DFT results

monoclinic Ca3Si4P6 in P2_1/m
functional: r2SCAN meta-GGA
net magnetization: 0.0 μB per atom

Ta9O21(PO4) in I-4
functional: r2SCAN meta-GGA
net magnetization: 0.0 μB per atom

monoclinic Na2B2Se7 in C2/c
functional: r2SCAN meta-GGA
net magnetization: 0.0 μB per atom

Ho3Fe4Ge4 in Immm
functional: r2SCAN meta-GGA
remark: 4f moments left out
net magnetization: 0.0 μB per atom